First-principles data

Q: What does r2SCAN, for the best-conducting or the mean polarisation give for AcGaO (P21/m) (wavelength: 1064, thickness: 10) (remark: above a zero of ε1 at 1.30 eV that is too damped to count)?
A: The energy of the lowest plasmon for the best-conducting or the mean polarisation is 10.44 eV.

Q: What does r2SCAN, for the best-conducting or the mean polarisation give for LiGe (I41/amd)?
A: The energy of the lowest plasmon for the best-conducting or the mean polarisation is 15.41 eV.

Task: estimate the r2SCAN+rVV10, for the best-conducting or the mean polarisation result for SbTe₂ (P3̄m1, no. 164).
Answer: energy of the lowest plasmon for the best-conducting or the mean polarisation 6.61 eV

Task: estimate the r2SCAN, for the best-conducting or the mean polarisation result for CaNiGe2 (Cmcm).
Answer: energy of the lowest plasmon for the best-conducting or the mean polarisation 15.50 eV

Q: What does r2SCAN, for the best-conducting or the mean polarisation give for BaAu₂ (P6/mmm, no. 191)?
A: The energy of the lowest plasmon for the best-conducting or the mean polarisation is 7.20 eV.

Task: estimate the r2SCAN+rVV10, for the best-conducting or the mean polarisation result for InBi2Te (R-3m).
Answer: energy of the lowest plasmon for the best-conducting or the mean polarisation 5.32 eV

Task: estimate the r2SCAN, for the best-conducting or the mean polarisation result for YMgPt₂ (Fm3̄m, no. 225) (remark: above a zero of ε1 at 3.00 eV that is too damped to count).
Answer: energy of the lowest plasmon for the best-conducting or the mean polarisation 11.80 eV

Task: estimate the r2SCAN, for the best-conducting or the mean polarisation result for SrCu₄As₂ (R3̄m, no. 166) (remark: above a zero of ε1 at 0.77 eV that is too damped to count).
Answer: energy of the lowest plasmon for the best-conducting or the mean polarisation 14.39 eV

Task: estimate the r2SCAN, for the best-conducting or the mean polarisation result for Sc₂Hf₃Ti₇N₁₂ (P4/mmm, no. 123).
Answer: energy of the lowest plasmon for the best-conducting or the mean polarisation 2.57 eV

Task: estimate the r2SCAN, for the best-conducting or the mean polarisation result for AcAu₂In (Fm3̄m, no. 225).
Answer: energy of the lowest plasmon for the best-conducting or the mean polarisation 11.92 eV

Q: What does PBEsol, for the best-conducting or the mean polarisation give for Ba₂Sr₂Tl (I4/mmm, no. 139) (wavelength: 555, thickness: 10)?
A: The energy of the lowest plasmon for the best-conducting or the mean polarisation is 7.09 eV.

Task: estimate the r2SCAN+rVV10, for the best-conducting or the mean polarisation result for BaMg4Si2 (Cmmm) (remark: above a zero of ε1 at 1.63 eV that is too damped to count).
Answer: energy of the lowest plasmon for the best-conducting or the mean polarisation 11.93 eV

Task: estimate the r2SCAN, for the best-conducting or the mean polarisation result for RuZnSn₄ (I4/mcm, no. 140).
Answer: energy of the lowest plasmon for the best-conducting or the mean polarisation 14.12 eV

Task: estimate the r2SCAN, for the best-conducting or the mean polarisation result for Mg₅HgGa₃Al (P4mm, no. 99).
Answer: energy of the lowest plasmon for the best-conducting or the mean polarisation 12.94 eV

Q: What does r2SCAN, for the best-conducting or the mean polarisation give for LiRuAl2 (Fm-3m)?
A: The energy of the lowest plasmon for the best-conducting or the mean polarisation is 3.82 eV.

Task: estimate the PBE, for the best-conducting or the mean polarisation result for YMgAu₂ (Fm3̄m, no. 225) (wavelength: 633, thickness: 10).
Answer: energy of the lowest plasmon for the best-conducting or the mean polarisation 11.12 eV

Q: What does r2SCAN, for the best-conducting or the mean polarisation give for TiSCl (Pmmn, no. 59)?
A: The energy of the lowest plasmon for the best-conducting or the mean polarisation is 1.85 eV.

Task: estimate the r2SCAN, for the best-conducting or the mean polarisation result for ThCr2Si2-type LuIr₂Si₂ (I4/mmm, no. 139) (remark: above a zero of ε1 at 2.85 eV that is too damped to count).
Answer: energy of the lowest plasmon for the best-conducting or the mean polarisation 18.53 eV

Task: estimate the r2SCAN, for the best-conducting or the mean polarisation result for SrPo6Te2 (P4/nmm).
Answer: energy of the lowest plasmon for the best-conducting or the mean polarisation 4.79 eV

Q: What does r2SCAN, for the best-conducting or the mean polarisation give for fluorite-type CoSi₂ (Fm3̄m, no. 225) (remark: above a zero of ε1 at 1.92 eV that is too damped to count)?
A: The energy of the lowest plasmon for the best-conducting or the mean polarisation is 21.20 eV.

Task: estimate the r2SCAN, for the best-conducting or the mean polarisation result for Ca2ZnAl3 (R-3m).
Answer: energy of the lowest plasmon for the best-conducting or the mean polarisation 13.03 eV

Q: What does r2SCAN, for the best-conducting or the mean polarisation give for SrBi₇ (Pm3̄m, no. 221)?
A: The energy of the lowest plasmon for the best-conducting or the mean polarisation is 4.40 eV.

Q: What does r2SCAN, for the best-conducting or the mean polarisation give for ScNi₂Si₂ (I4/mmm, no. 139) (remark: above a zero of ε1 at 2.16 eV that is too damped to count)?
A: The energy of the lowest plasmon for the best-conducting or the mean polarisation is 18.27 eV.

Q: What does r2SCAN, for the best-conducting or the mean polarisation give for Zr3TlC (Pm-3m)?
A: The energy of the lowest plasmon for the best-conducting or the mean polarisation is 9.11 eV.